Compound	System	Functional	Remark	¹⁷O QCC (C_Q) [MHz]
underdense amorphous InGaZnO4 of density 4.75 g/cm³	O atom (bonded to 1 Ga and 3 Zn; 3.02 Å from the defect) at interstitial H (charge -1; as H on metal; nearest metals Ga at 1.6 Å, Zn at 2.1 Å, Ga at 3.2 Å, Zn at 3.4 Å and In at 3.7 Å)	LAK on r2SCAN geometries	such values missed their lab check; a learned potential made the glass; usually not the lowest form at this charge	1.45